Computed values

## a free-standing (001) film of 6 cation layers cut from polar orthorhombic (Pca21) ZrO2, polar axis c, 1×2 cell, with 2 × (OH⁻ added on the positive face and H⁺ added on the negative face), doped with 2 Y for Zr and 1 O vacancy per 53 Å² cell, dopants in the outermost cation layer at the polarization's negative face
r2SCAN+rVV10 results
remark: not checked against measurements; includes a lasting rearrangement of the host
average effective coordination number (ECN) of yttrium atoms: 5.4
average nearest-neighbor bond length of Y: 2.248 Å
average q_Bader(Y): 2.23 e
d_min(Y–Y): 3.47 Å
shortest Y–vacancy distance d(Y–V_O): 2.24 Å
change in bond vectors far from the dopant atoms (mean): 0.01 Å